Computed values

compound, symmetry, system, functional, remark, result
a-In–Ga–Zn–O with cation ratio In:Ga:Zn = 1:2:1, -, "O atom (bonded to 3 Ga; 2.62 Å from the defect) at interstitial H (charge +1; as a hydroxyl; nearest metals Ga at 2.4 Å, Ga at 2.4 Å, Zn at 2.4 Å, Ga at 2.7 Å and Zn at 2.8 Å)", HSE06 on r2SCAN geometries, such values missed their lab check; a learned potential made the glass, ¹⁷O C_Q 4.62 MHz
low-density a-InGaZnO₄ (ρ = 5.53 g/cm³), -, "Ga atom (neighbours O at 1.85, 1.86, 1.93, 2.01 and 2.18 Å; nearest metal Zn at 2.77 Å; 3.26 Å from the defect) at interstitial H (charge 0; as H on metal; nearest metals Zn at 1.8 Å, Zn at 1.8 Å, Zn at 2.8 Å, Ga at 3.1 Å and Ga at 3.1 Å)", r2SCAN, a learned potential made the glass; the structure isn't a minimum in HSE06; this method's Ga and In couplings were 30 to 70% too small in two measured radicals; the isotropic part lacks core polarization; this form is never the stable one in HSE06, isotropic component of the ⁶⁹Ga hyperfine coupling tensor -35.5 MHz; ⁶⁹Ga hyperfine tensor eigenvalue closest to zero -33.8 MHz; principal ⁶⁹Ga HFCC (middle in magnitude) -36.0 MHz; ⁶⁹Ga hyperfine principal value (largest in magnitude) -36.9 MHz
"a rearranged form of bare β-Si3N4(0001), after replacing 5.3 N per nm² by 3 F each", -, 1.50 nm² cell, r2SCAN+rVV10, "a rebuilt layer, which a real surface needn't reach", "change in vacuum level on surface modification, aligned to the potential in the slab interior 1.35 eV"
"PhSH adsorbed on W(110), with half a layer of O in threefold hollows (2×1)", -, "coverage 0.88 per nm², intact", vdW-DF2, not checked against measurements, ΔE_ads (negative means binding) -0.86 eV
monoclinic HfO₂, P2₁/c, "Fe replacing Hf, net charge: -1, number of unpaired electrons: 5", HSE06, -, on-site force constant of Fe along the softest direction 10.9 eV/Å²; intermediate principal value of the onsite force-constant tensor Φii of the iron atom 12.7 eV/Å²; on-site spring constant k_max of iron in the direction of greatest stiffness 13.6 eV/Å²
Al3Sc, Pm-3m, "free-standing 0.61 nm thick (100) film, 3 atomic layers, both faces Al-terminated, 300 K, current along [011]", RPBE on rescaled r2SCAN geometries, not checked against measurements, G_ball/W (ΔEF = -0.2 eV) 8.06 G₀/nm; G_ball/W (ΔEF = -0.1 eV) 7.52 G₀/nm; G_ball/W (ΔEF = +0.1 eV) 4.38 G₀/nm; G_ball/W (ΔEF = +0.2 eV) 4.06 G₀/nm
"Ru(0001)-p(2×2)-O (θ = 1/4, hcp sites)", -, "surface Ru atom (bonded to H and 9 Ru, and to Se of the adsorbate; 1.1 Å below the adsorbate-free surface's top heavy atom) beside reacted H2Se (split into HSe (on Ru) and H (on Ru)), adsorbed at a surface density of 0.99 × 10¹⁴ per cm²", r2SCAN ΔSCF on r2SCAN+rVV10 geometries, "its lab check passed, but had no case like this; other products may be lower", "BE(Ru 3d5/2) relative to the Fermi edge with single-line experimental calibration 279.65 eV; Ru 3d5/2 binding energy shift relative to the substrate peak -0.35 eV; Ru 3d5/2 CLS in the initial-state approximation, relative to the substrate peak -0.32 eV; ΔBE_final(Ru 3d5/2) vs. substrate peak -0.03 eV"
Os, P6₃/mmc, "free-standing (0001) slab, 1.73 nm thick,, thickness of 8 atomic planes", RPBE on rescaled r2SCAN geometries, -, "g(EF), electronic density of states per atom at the Fermi level 0.831 states/(eV atom)"
the reaction AlH(CH3)I* → AlHI* + CH3* on Al-terminated Al3Ti(110), -, -, r2SCAN+rVV10//rev-vdW-DF2, this method puts whole depositions too far uphill, ΔE_rxn (species adsorbed separately) 0.49 eV
gaseous RhCp(CNMe), -, name: (cyclopentadienyl)(methyl isocyanide)rhodium, binary-encounter-Bethe (BEB) theory on Hartree-Fock orbitals with an ωB97M-V threshold, not checked against measurements; Hartree-Fock's electronic state may differ from DFT's; a ground state's spin is unsure, total ionisation cross section σ_ion for 8 eV electrons 0.523 Å²; total ionisation cross section σ_ion for 10 eV electrons 1.51 Å²; total ionisation cross section σ_ion for 12 eV electrons 2.81 Å²; total ionisation cross section σ_ion for 15 eV electrons 5.10 Å²; total ionisation cross section σ_ion for 20 eV electrons 9.61 Å²; total ionisation cross section σ_ion for 30 eV electrons 16.4 Å²
diamond cubic Si, Fd3̄m, "Si self-interstitial neighboring Bi at a substitutional site, defect charge 0, Cs point symmetry", HSE06 at r2SCAN's lattice, further local modes may be missing, "shortest Si–Si bond length at the defect (64-site supercell, single k-point) 2.269 angstrom"
wurtzite GaN with Mg on 8.33% of the cation sites and Hf on 8.33% of the cation sites, -, "stress-free, one quasi-random Ga40Mg4Hf4N48 cell", HSE06, the same calculation in r2SCAN+rVV10 missed its lab check, "in-plane optical dielectric constant (perpendicular to c) 5.18; ε∞,∥ 5.35"
gas-phase ion-pair formation e⁻ + Pd(allyl)(OH) → Pd(allyl)⁺ + OH⁻ + e⁻, -, -, PBE0-D3(BJ)//ωB97X-D3(BJ), not checked against measurements, 0 K thermochemical threshold energy 8.07 eV
wurtzite AlN with Be on 4.17% of the cation sites and Si on 4.17% of the cation sites, -, "stress-free, one quasi-random Al44Be2Si2N48 cell", r2SCAN+rVV10, -, average Z*_Born(N) for directions perpendicular to c -2.52 e; mean Born effective charge of nitrogen parallel to the c axis -2.68 e
amorphous In-Ga-Zn oxide (In:Ga:Zn = 3:1:2), -, "O atom (bonded to 1 In, 1 Ga and 2 Zn; 2.66 Å from the defect) at interstitial H (charge +1; as a hydroxyl; nearest metals In at 2.6 Å, In at 2.6 Å, In at 2.7 Å, Ga at 2.8 Å and Ga at 2.9 Å)", r2SCAN, such values missed their lab check; a learned potential made the glass, ¹⁷O C_Q 2.39 MHz; EFG asymmetry parameter η 0.31
CO⁺ + MoCl₂(CO)₂ + 2e⁻ fragmentation channel of gas-phase MoCl₂(CO)₃ under electron impact, -, -, ωB97M-V//ωB97X-D3(BJ), not checked against measurements; a ground state's spin is unsure, 0 K thermochemical threshold energy 14.98 eV
ionization equilibrium [Zn(H₃SiO₄)(H₂O)₅]⁺ ⇌ H⁺ + [Zn(H₃SiO₄)(OH)(H₂O)₄] in aqueous media, -, "ligand, in any protonation state: silicate", ωB97M-V/SMD//B3LYP-D4 with no outer waters and a literature proton hydration energy, this method missed its lab check; the method's mean absolute error on like measurements is 4.1 log units, acid dissociation constant (pKa) at 25 °C 8.3; ΔG°_rxn(25 °C) 47.5 kJ mol⁻¹
"SiH3(NMe2) adsorbed on fluorinated bixbyite In2O3(111), with 3.4 bridging F per nm²", -, "coverage 0.56 per nm², reacted: split into SiC2H8N (on In and O) and H (on O), 1 Si-H bond opened", r2SCAN+rVV10, "not checked against measurements; electrons probably enter the slab's conduction band, so it's sensitive to the cell and method; other products may be lower", "energy of reactive adsorption from the gas phase, negative for exothermic adsorption -1.71 eV"
4H-SiC, P63mc, "F on C's site next to a vacancy of C, in its lowest form at each charge", HSE06, its two charges lie on unlike sites or axes; not checked against measurements, "(+1/0) charge transition level above the VBM at +1.5% hydrostatic volume change 2.195 eV; ε(+1/0) − E_VBM at +2% biaxial (001) strain 1.781 eV; thermodynamic transition level (+1/0) relative to the valence band maximum, uniaxial stress along [100] giving +1% strain, energetically preferred orientation 2.100 eV"
a-In–Ga–Zn–O with cation ratio In:Ga:Zn = 3:1:1, -, "O atom (neighbours Zn at 2.18 Å (which has 5 O), In at 2.18 Å (5 O), In at 2.19 Å (6 O), In at 2.41 Å (5 O); 3.36 Å from the defect) at an O vacancy holding one H (charge -1; as H on metal; the missing O was bonded to 3 In and 1 Ga; nearest metals Ga at 1.4 Å, In at 2.0 Å, In at 2.5 Å, In at 3.6 Å and Ga at 3.9 Å)", LAK ΔSCF on r2SCAN geometries, "not checked against measurements; a learned potential made the glass; metals trap two of the electrons, and in HSE06 such forms are almost never as stable as charge +1; without the cell's charged background, about 0.2 eV higher per unit of positive charge", ΔBE(O 1s) relative to the O mean in the defect-free film -0.33 eV
"HfCl₄/O-terminated TiN(111), O filling the next N layer, one in three O bearing H", -, "coverage 1.08 × 10¹⁴ cm⁻², molecular state", r2SCAN+rVV10, an idealized termination, deformation energy of the surface 0.68 eV; energy cost of distorting the adsorbate from its free geometry to its adsorbed geometry 2.58 eV; interaction energy of the deformed adsorbate and surface -4.64 eV; nonlocal correlation contribution to the adsorption energy (dispersion) -0.58 eV; adsorption ΔZPE 0.02 eV; top harmonic vibrational wavenumber of the adsorbate 363 1/cm
entrance-channel complex of SiCl₃(CH₂CH₂CH₃)(g) + SiF(OH)(OSiH₃)₂(g) → SiCl₂(CH₂CH₂CH₃)(OSiF(OSiH₃)₂)(g) + HCl(g), -, singlet; second reactant: a molecular model of a silanol beside a fluoride; surface modeled: silica, ωB97X-D3(BJ), -, scissile Si–Cl bond distance 2.05 angstrom; Si-Cl Mayer bond order (bond broken by the reaction) 1.16; scissile H–O bond distance 0.96 angstrom; H-O Mayer bond order (bond broken by the reaction) 0.92; d(Si–O) for the bond formed by the reaction 3.56 angstrom; bond order (Mayer) of the Si–O bond formed on going from reactants to products 0.02
Cu₂O(100) with 5.6 bridging OH per 100 Å² (model for the native oxide on copper), -, "reaction [C2H3O2]* + MoCl5 → Cl* + [C2H3O2]MoCl4* at a full inhibitor layer of acetic acid (bound by AcOH + OH* → C2H3O2* + H2O; 5.6 per nm²), slab cell with a surface area of 1.43 nm²", r2SCAN+rVV10, its electronic state is in doubt, interatomic distance between the reacting molybdenum and oxygen atoms at the transition state 2.14 angstrom; interatomic distance between the reacting chlorine and copper atoms at the transition state 2.18 angstrom; interatomic distance between the reacting molybdenum and chlorine atoms at the transition state 3.26 angstrom; interatomic distance between the reacting oxygen and copper atoms at the transition state 2.87 angstrom
gaseous Pd(O2CH)2, -, name: bis(formato)palladium, ωB97M-V//ωB97X-D3(BJ), -, Pd 4d character of the orbital vacated on vertical ionization 74 %; O 2p character of the orbital vacated on vertical ionization 17 %; rms radius of the hole orbital for vertical ionization 1.3 angstrom
polar o-HfO₂ with 50% of the cations replaced by Zr, -, "zero external stress, single Hf₁₆Zr₁₆O₆₄ SQS cell, concerted ferroelectric switching via tetragonal geometry", LDA, the same calculation in r2SCAN+rVV10 missed its lab check; real films switch at far lower fields, forward intrinsic coercive field (maximum-slope estimate from the switching path) 14.8 MV/cm; intrinsic Ec from the steepest slope of the path (backward) 14.8 MV/cm
isolated Ni atom on substrate-free single-layer h-BN with a 21.8° misorientation tilt boundary of pentagons and heptagons having homonuclear N-N bonds, -, "adsorbed state reached from the upper face, periodic substrate layer of 96 atoms", r2SCAN+rVV10, "the cell has a second, opposite boundary", E_HOMO − E_vac (atom side) -4.96 eV; lowest unoccupied level relative to vacuum on the atom side -2.98 eV
tantalum film strained to the in-plane lattice constant of bare cubic TaN(100), -, -, RPBE, "the same calculation in r2SCAN+rVV10 missed its lab check on wetting; depends on the slab's thickness, as the crystal is unstable; a soft, vacancy-free slab, unlike the real crystal; the slab's layers can slide, which moves energies by 0.2 eV", "differential formation energy per atom of monolayer 1, unstrained bulk metal reference (wetting if negative) 0.74 eV; formation energy per atom of monolayer 2 relative to the unstrained bulk metal -0.10 eV; first-monolayer wetting energy per unit area relative to the bulk metal (negative = wetting) 1.24 J/m^2; adsorption energy per atom of the first monolayer, free-atom reference (positive = exothermic) 6.73 eV"
reaction cyclo[C(CH2CH3)CH2CH2CHCH]* → EtCpH* + H* on Si-terminated CoSi2(111), -, EtCpH: 1-ethylcyclopentadiene, harmonic transition-state theory on r2SCAN+rVV10//rev-vdW-DF2, the same calculation in rev-vdW-DF2 missed its lab check on barriers, "log10(kf/s⁻¹) at 200 °C 5.8; log10(kf/s⁻¹) at 300 °C 7.0; log10(kf/s⁻¹) at 400 °C 7.9; log10 of the reverse rate constant in s⁻¹ at 300 °C, per site at unit coverages 6.6"
vacancy of Te beside a vacancy of Te across the layer in free-standing monolayer 2H-WTe2, -, -, dielectric-dependent range-separated hybrid r2SCAN, the defect holds the carrier little better than the perfect sheet does; such values missed their lab check, ε(-/2-) − Ev 2.03 eV; Ec − ε(-/2-) -0.13 eV; absolute (-1/-2) transition level (vacuum level = 0) -3.17 eV
gas-phase reaction HN(CH3)2 + Si(O)(OSiH3)3 → CH3NHCH2 + Si(OH)(OSiH3)3, -, "second reactant: a molecular model of a non-bridging oxygen, which is an Si-O radical; surface modeled: silica", PBE0-D3(BJ)//ωB97X-D3(BJ), not checked against measurements, ΔrH(298 K) -124.9 kJ mol⁻¹
single gas-phase pair of neutral He and Pb atoms, -, "lowest electronic state found, unrestricted calculation", scalar-relativistic r2SCAN, -, number of excess majority-spin electrons at a distance of 2.4 Å 2; number of excess majority-spin electrons at a distance of 2.6 Å 2
dissociative electron attachment to gas-phase GeF(OH) yielding F⁻ and Ge(OH), -, -, r2SCAN-D4//ωB97X-D3(BJ), not checked against measurements, 0 K thermochemical threshold energy 2.37 eV